Calculated properties

Formula  Symmetry  Theory  Remark  Alloy formation enthalpy from the Pm parent compounds TaVSe<sub>5</sub> and NbVSe<sub>5</sub> [meV per atom]
TaNbV2Se10  Cm  GGA-PBE  doubtful: it includes the strain energy of another functional's geometry  -0.451